Calculated properties

a-InGaZnO<sub>4</sub> (low density, 5.53 g/cc), O atom (bonded to 1 In, 1 Ga and 2 Zn; 3.86 Å from the defect) at interstitial H (charge -1; as a hydroxyl; nearest metals Zn at 2.4 Å, Zn at 2.5 Å, Zn at 2.6 Å, In at 3.3 Å and Ga at 3.4 Å) by DFT-r2SCAN (remark: not checked against measurements; a learned potential made the glass; it may ionize in a larger cell; metals trap two of the electrons, and in HSE06 such forms are almost never as stable as charge +1; includes a lasting rearrangement of the glass; without the cell's charged background, about 0.2 eV higher per unit of positive charge; with the core hole its sign may differ) → initial-state O 1s binding-energy shift (relative to its element's mean in the defect-free film) 0.26 eV, initial-state O 1s binding-energy shift (relative to the same atom without the defect) -0.01 eV